When the mean line of the regular Zr atoms 3 to 5.5 Å from the metal in the amorphous ZrO2 in a stack of amorphous ZrO2 sandwiched between TiN(001) electrodes is calculated with PBEsol on r²SCAN geometries (remark: one small model of the interface; the stack has a lower, rebuilt form), the standard deviation of the site-resolved initial-state Zr 3d XPS shifts is 0.23 eV.
We ran PBEsol on r²SCAN geometries on the mean line of the regular Zr atoms 3 to 5.5 Å from the metal in the amorphous ZrO2 in a stack of Pt(111)/a-ZrO2/Pt(111) (remark: one small model of the interface) and found that its standard deviation of the site-resolved initial-state Zr 3d XPS shifts is 0.25 eV.